Simulation summary

GdScO3 (Pnma), +0.8% uniaxial strain along [010] by PET-OMat-S (machine-learned potential) -> strain energy per atom 0.417 meV/atom, tension-positive uniaxial stress 1.251 GPa
Ta2Mo4CN5 (P3m1), +2% biaxial strain in the (0001) plane by MACE-MPA-0 (machine-learned potential) -> strain energy per atom 14.64 meV/atom, average in-plane stress (σ_xx + σ_yy)/2 (tensile > 0) 10.60 GPa